Simulation summary

## In3AlAs4 (space group P-43m), Sb on In's site, an ordered alloy
DD-RSH-CAM results
distance between Sb and its nearest neighbor As in the +2 charge state: 2.62 angstrom
off-center displacement of Sb (charge state +2): 0.01 angstrom
distance between Sb and its nearest neighbor As in the 0 charge state: 2.75 angstrom
off-center displacement of Sb (charge state 0): 0.01 angstrom

## CuAu-I Ga0.5Al0.5As, Sb_Ga, an ordered alloy
DD-RSH-CAM results
distance between Sb and its nearest neighbor As in the -1 charge state: 2.66 angstrom
off-center displacement of Sb (charge state -1): 0.89 angstrom